Calculated properties

Within RPBE ΔSCF on r2SCAN+rVV10 geometries, a surface Ru atom (bonded to 6 Al and 4 Ru, and to C of the adsorbate; 0.1 Å above the adsorbate-free surface's top heavy atom; one of 2 alike) beside intact adsorbed CF2 on bare RuAl(110) surface (coverage 1.00 per nm²) (remark: its lab check passed, but had no case like this; its calibration, in a metal, may not carry over; at best metastable, as a reacted form is lower) is found to have a Ru 3d5/2 core-level binding energy relative to EF (calibrated against one experimental peak) of 278.95 eV.
F at an interstitial site in m-ZrO₂ (net spin 1 μB at charge 0 and 0 μB at charge -1, in a metastable form at charge -1) was studied in r2SCAN (remark: from an extrapolated curve; such barriers missed their lab check, and real ones can be far lower), where its classical barrier for electron capture at charge state 0 (configuration-coordinate diagram) equals 0.31 eV and its electron capture barrier from Marcus theory (initial charge state 0) equals 0.49 eV.
the reaction Ru(EtCp)2(g) + 5 H2(g) → Ru(s) + 7 C2H4(g) was studied in ωB97M-V with measured sublimation enthalpies (remark: this method missed its lab check), where its reaction enthalpy at 298 K equals 2.38 eV.
The band of the symmetric Si-H stretch of SiH2 bonded to C and Si (one mode per cell) at the reacting site after the step Si2H6(g) → Si2H5* + H* (at the two atoms of one dimer (bare Si and bare C)) on clean Si(001)-2×1 (2.4 nm² cell) was studied in rev-vdW-DF2 (remark: the product may have lower forms), where its mean bond distance of the stretching bonds equals 1.502 Å.
gaseous CHCl (name: chloromethylene) was studied in ωB97M-V//ωB97X-D3(BJ) (remark: a ground state's spin is unsure), where its vertical ionization potential equals 9.78 eV, its adiabatic ionization energy equals 9.14 eV and its AEA equals 1.17 eV.
An O atom (bonded to 2 In and 1 Zn; 3.14 Å from the defect) at an O vacancy holding two H (charge +2; as one H on metal and a hydroxyl; the missing O was bonded to 3 In; nearest metals In at 2.1 Å, In at 2.2 Å, In at 2.9 Å, Zn at 3.5 Å and In at 3.6 Å) in amorphous In-Zn mixed oxide with a molar In-to-Zn ratio of 1:5 was studied in r2SCAN (remark: such values missed their lab check; a learned potential made the glass), where its ¹⁷O C_Q equals 5.29 MHz and its EFG asymmetry parameter η equals 0.17.
Within harmonic transition-state theory on RPBE//rev-vdW-DF2, the splitting of SiH₂SiH₂* into 2 SiH₂* on the IrSi(011) slab terminated by Si atoms (axes ordered b < a < c) is found to have a log10 of the reverse rate constant in s⁻¹ at 300 °C, per site at unit coverages of 2.0.
An O atom (bonded to 3 In and 1 Zn; 3.10 Å from the defect) at an O vacancy holding one H (charge -1; as H on metal; the missing O was bonded to 4 In; nearest metals In at 1.9 Å, In at 2.2 Å, In at 2.3 Å, In at 2.7 Å and Zn at 2.9 Å) in amorphous In-Zn oxide (In:Zn = 1:2) was studied in LAK on r2SCAN geometries (remark: such values missed their lab check; a learned potential made the glass; it may ionize in a larger cell; metals trap two of the electrons, and in HSE06 such forms are almost never as stable as charge +1), where its ¹⁷O C_Q equals -1.93 MHz.
Within rev-vdW-DF2 with HSE06 band edges, Na incorporated on the Cd sublattice in zincblende CdS [F4̄3m, #216] (with the pure elements as reservoirs) (remark: not checked against measurements) is found to have a formation energy with the Fermi level at midgap of 0.29 eV and a q minimizing the formation energy E_f(q) at EF = Eg/2 above the VBM of -1 e.
Within PBEsol on rescaled r2SCAN geometries, a free-standing (100) slab, 0.64 nm thick, of TiN [Fm3̄m, #225] (3 atomic layers) (remark: not checked against measurements) is found to have an energy per atom relative to the bulk crystal at 0 K of 0.271 eV atom⁻¹ and an excess energy per unit nominal surface area at 0 K of 1.47 J/m^2.
Within r2SCAN, heavily Zr-doped In₂O₃ (Ia-3) with 3.12% substitution on the In sublattice (9.5×10²⁰ cm⁻³) (periodic array of neutral dopants, site beside 6 O, at the undoped r2SCAN lattice, site symmetry 2, no spin-orbit coupling) (remark: the same calculation in HSE06 missed its lab check; another form is close in energy, and other methods may prefer it) is found to have a BM shift (undoped host, RBA, same electron density n) of 1.221 eV, an optical mass m_opt of the unperturbed host bands filled to the same electron concentration of 0.389 m_e and an unscreened ħω_p (undoped host, rigid bands, same electron concentration) of 1.84 eV.
Within HISS, W incorporated on the Hf sublattice in HfZrO₄ [Pc, #7] (net spin 2 μB at charge 0 and 3 μB at charge -1) (remark: from an extrapolated curve; such barriers missed their lab check, and real ones can be far lower) is found to have a classical barrier for electron capture at charge state 0 (configuration-coordinate diagram) of 0.02 eV and an electron capture barrier from Marcus theory (initial charge state 0) of 0.02 eV.
An O atom (in C7H12NOZr; bonded to H and Zr; accepting an H bond from O, donating an H bond to O) of the adsorbed product of the step O-Zr(C5H5)(NMe2)2* + H2O → O-Zr(C5H5)(NMe2)(OH)* + HNMe2 (earlier: ZrCp(NMe2)3 binds at O-H and loses NMe2 as HNMe2) on α-cristobalite SiO2(101) with 4.9 single silanols per nm² (coverage 0.61 per nm²) was studied in r2SCAN ΔSCF on r2SCAN+rVV10 geometries (remark: not checked against measurements; the product may have lower forms), where its O 1s BE shift from O with 2 bonded H neighbors in H₂O vapor equals -2.78 eV, its O 1s initial-state shift vs. O bound to 2 H in H₂O(g) equals 0.23 eV and its screening contribution to the O 1s binding energy shift with respect to O bound to 2 H atoms in gaseous H₂O equals -3.01 eV.
the gas-phase ion-pair formation e⁻ + Ti(OiPr) → Ti⁺ + OiPr⁻ + e⁻ was studied in r2SCAN-D4//ωB97X-D3(BJ) (remark: not checked against measurements; a ground state's spin is unsure), where its thermodynamic threshold (T = 0 K) equals 9.07 eV.
TS2 of the aqueous GeF₃-OGe(OH)₃ + HF + H₃O⁺ reaction (Ge–O cleavage, cluster model of GeO₂) (3 further explicit waters, etchant at 1 mol/L, its parts already together, associative path; at this point: Ge-F forms and H transfer) was studied in ωB97M-V/SMD//B3LYP-D4, where its Ge-O WBO (bond to leaving group) equals 0.73, its partial charge on the central Ge from IAO population analysis equals 1.89 e, its partial charge on the leaving oxygen from intrinsic atomic orbital analysis equals -0.92 e and its Wiberg bond index of the forming Ge–F bond equals 0.05.
Within scalar-relativistic ωB97M-V, the isolated neutral Sb–Au diatomic system (lowest electronic state found, relative to the separate atoms) (remark: not checked against measurements) is found to have an interaction potential at an internuclear distance of 0.4 Å of 8692.1 eV, an interaction potential at an internuclear distance of 0.45 Å of 6062.8 eV, an interaction potential at an internuclear distance of 0.5 Å of 4380.5 eV, an interaction potential at an internuclear distance of 0.6 Å of 2455.4 eV, an interaction potential at an internuclear distance of 0.7 Å of 1419.7 eV and an interaction potential at an internuclear distance of 0.8 Å of 844.2 eV.
Within HSE06, carbon on oxygen's site with extra fluorine near the interface of amorphous SiO₂ on amorphous InGaZnO₄, model 2 (2.0 Å into the amorphous InGaZnO4 from interface 1) (remark: one site in one model; a nearby site is lower; a lower state of another sort isn't counted; includes a wider rearrangement of the stack; not checked against measurements) is found to have an energy required to remove the F atom to a free neutral atom at fixed defect charge +2 of 3.28 eV.
CH₂NH* on TiSi₂(131) (C54 phase, Si/Ti termination, cell with a < b < c) was studied in detailed balance with unit sticking on rev-vdW-DF2 (remark: this method missed its lab check on binding energies), where its log10 of the desorption rate constant in s⁻¹ at 200 °C equals -5.1, its log10 of the desorption rate constant in s⁻¹ at 300 °C equals -1.1 and its log10 of the desorption rate constant in s⁻¹ at 400 °C equals 1.7.
Within PBE0-D3(BJ)/SMD//B3LYP-D4, the oxidation of the Ge–Sn bond in the GeSn cluster model GeF₃-SnH₃ by H₂O₂ in aqueous solution (3 further explicit waters, etchant at 1 mol/L, multistep oxidation) (remark: this method missed its lab check) is found to have a Gibbs energy of the fourth transition state relative to the separated reactants (Sn-O forms and Sn-O breaks, 25 °C) of 72.0 kJ/mol, a Gibbs energy of the fourth intermediate relative to the separated reactants (with the bond broken and nothing in its place, 25 °C) of 44.8 kJ/mol, a Gibbs energy of the fifth transition state relative to the separated reactants (Ge-O forms and O-O breaks, 25 °C) of 89.9 kJ/mol and a Gibbs free energy change from the separated reactants to the product complex at 25 °C of -336.3 kJ/mol.
The reaction Ge-S + HF → Ge-F + H-S of one molecule with one Ge-S bond in a-GeS₂ (at one 2.23 Å bond picked as typical, with the attacked Ge bonded to 4 S, and the leaving S to 2 Ge at an angle of 109° to the bond, at the transition state) was studied in r2SCAN+rVV10 (remark: a learned potential made the glass), where its Bader charge on Ge at the site of attack equals 1.52 e, its partial charge (Bader) on the leaving S equals -0.72 e, its AIM charge on the fluorine atom from the reactant molecule equals -0.72 e and its Bader charge q(H) of the transferred atom equals 0.55 e.
the reaction Ni(tmeda)* → Ni* + tmeda* on Si-terminated NiSi2(111) (tmeda: tetramethylethylenediamine) was studied in harmonic transition-state theory on r2SCAN+rVV10//rev-vdW-DF2 (remark: the same calculation in rev-vdW-DF2 missed its lab check on barriers), where its log10 of the forward rate constant in s⁻¹ at 200 °C equals 7.6, its log10 of the forward rate constant in s⁻¹ at 300 °C equals 8.5, its log10 of the forward rate constant in s⁻¹ at 400 °C equals 9.2 and its log10 of the reverse rate constant in s⁻¹ at 300 °C, per site at unit coverages equals 9.7.
Within HSE06 + Boltzmann transport with a constant mean free path, CsRu₂As₂ [I4/mmm, #139] (r2SCAN structure) (remark: not checked against measurements) is found to have a transverse orbital magnetoresistance Δρ/ρ at Bλ = 100 T nm (averaged over three axes) of 1.4 %, a transverse orbital magnetoresistance Δρ/ρ at Bλ = 1000 T nm (averaged over three axes) of 27 %, an orbital Δρ∥/ρ0 averaged over three axes at Bℓ = 100 T·nm of 0.15 % and an orbital Δρ∥/ρ0 averaged over three axes at Bℓ = 1000 T·nm of 2.2 %.
the gas-phase dissociative ionization e⁻ + MoO(acac) → MoO + acac⁺ (rearranged) + 2 e⁻ (acac: acetylacetonato) was studied in PBE0-D3(BJ)//ωB97X-D3(BJ) (remark: not checked against measurements; a ground state's spin is unsure), where its thermodynamic threshold (T = 0 K) equals 13.36 eV.
tetragonal PdO [P42/mmc] (r2SCAN structure) was studied in LAK + Boltzmann transport with a constant mean free path (remark: the same calculation in r2SCAN missed its lab check; it has a gap, or nearly one, in some functional, so may be no metal; the mean Hall coefficient's sign depends on the scattering that is assumed), where its ordinary RH at 295 K (H ∥ a, low-field limit, negative if electron-like) equals -8.65 ×10⁻¹⁰ m³/C, its ordinary Hall coefficient R0 in the low-field limit (T = 295 K, H ∥ c, negative for electrons) equals 28.7 ×10⁻¹⁰ m³/C and its direction-averaged ordinary low-field Hall coefficient RH at 295 K (negative for electrons) equals 3.81 ×10⁻¹⁰ m³/C.